First-principles data

GGA-PBE predicts that MgLaAuAl (F$\bar{4}$3m) has a c$_{44}$ of 18.81 GPa, a polycrystalline Poisson's ratio ν (Hill average) of 0.378, a v$_{L}$ (polycrystal) of 3.482 km s⁻¹, a speed of sound (shear waves, polycrystal) of 1.542 km s⁻¹ and a Debye temperature (elastic) of 181.4 K.
r²SCAN predicts that a neutral silicon-site vacancy (V$_{\mathrm{Si}}$) (site 1 of 7) in ordered Sn$_{0.125}$Si$_{0.875}$C (Pm) (32-atom cell) has a calculated widest band gap in the vicinity of the Fermi level of 1.198 eV and a calculated energy separation between the highest filled and lowest empty states of 0.218 eV.
GGA-PBEsol gives an indium dopant on a cadmium site (In$_{\mathrm{Cd}}$) in Cu3Au-type CdPt$_{3}$ (1 in 8) a unit-cell parameter a of 3.983 Å, a ⟨d$_{NN}$⟩ (dopant site, 12-fold coordination) of 2.812 Å and a relative change in volume per atom of 0.139 %.
PBE+D3(BJ) predicts that a neutral titanium-site vacancy (V$_{\mathrm{Ti}}$) in 1T-TiS$_{2}$ (P$\bar{3}$m1) (under +3% of biaxial strain in the (0001) plane, 27-atom cell) has a mean outward NN displacement Δr around the defect of -0.012 Å and a max. displacement of host atoms of 0.097 Å.